First-principles data

Compound	Symmetry	Case	Theory	Result
Al$_4$AsSb$_3$	P$\bar{4}$m2	+1% uniaxial strain along [100]	r2SCAN	calculated lowest direct bandgap 1.191 eV
Ag-Cu-In compound Ag$_3$CuIn$_2$	Pm	+1.5% shear strain between [001] and [010]	LDA	DOS near E$_F$ (about ±0.2 eV) 0.257 states/eV per atom; elastic strain energy 0.543 meV atom⁻¹; shear stress 0.586 GPa
Ba2YAuO6	Fm-3m	-	HSE06	calculated energy gap 3.3 eV
AgCu2Sn2	P-6m2	on the lattice of PdCu2Sn2	r2SCAN	calculated energy gap 0.0 eV
Y$_2$TiNiCu$_2$Al$_3$	Amm2	-	SevenNet-l3i5 (machine-learned potential)	formation energy per atom -0.5 eV per atom
Mg-Ga-Sn compound Mg$_4$GaSn	P4/mmm	-	PBEsol	ρ(300 K) 15 uOhm cm
Ti-V compound Ti$_4$V	I4/m	-	r2SCAN	cell volume per atom 16 Å³/atom
HfZrZnGa	F222	-	HISS	DOS near E$_F$ (about ±0.4 eV) 0.502 states/eV per atom